Simulation summary

formula	case	functional	remark	result
P substituting for Al at the coincidence interface of NiAl(110) with Si-terminated 3C-SiC(111)	one solute atom per 1.16 nm², matched at 10:14 surface cells, rotated by 10.9°, SiC strained by 1.4% and -0.6%	PBEsol	the same calculation in r2SCAN missed its lab check; an idealized interface, with no sites tried inside the SiC	change in Griffith work of interfacial separation per solute atom (Rice-Wang, negative if embrittling), solute on the NiAl fracture surface 0.09 eV
a-In–Ga–Zn–O with cation ratio In:Ga:Zn = 1:4:1	O atom (bonded to 1 In, 2 Ga and 1 Zn; 2.81 Å from the defect) at interstitial H (charge -1; as a hydroxyl; nearest metals Ga at 2.4 Å, Ga at 2.5 Å, In at 2.6 Å, Ga at 2.7 Å and In at 2.9 Å)	HSE06 on r2SCAN geometries	such values missed their lab check; a learned potential made the glass; metals trap two of the electrons, and in HSE06 such forms are almost never as stable as charge +1; includes a lasting rearrangement of the glass; the sign means little, as η is near 1	¹⁷O NMR quadrupolar coupling parameter C_Q 3.46 MHz